First-principles data

| Crystal | Symmetry | Case | Functional | Surface energy γ [J/m2] |
|---|---|---|---|---|
| BaPdP | I41md | (100) surface, 8.7 Å film | r2SCAN meta-GGA | 0.82 |